Simulation summary

Compound	Symmetry	System	Theory	Remark	Isotropic ²⁹Si hyperfine coupling a [MHz]	Axial ²⁹Si hyperfine coupling b (A∥ = a + 2b) [MHz]
4H-SiC	P63mc	C on Si's site next to P on Si's site, 4H polytype, charge 0, spin 1/2, on the quasi-cubic site of Si and the quasi-cubic site of Si, about C1 symmetry, nucleus: Si with 4 C at 1.88 to 1.90 Å, 2.67 Å from the atom with the most spin	r2SCAN on HSE06 geometries	this charge is never the stable one; the isotropic part lacks core polarization	-53.6	-3.28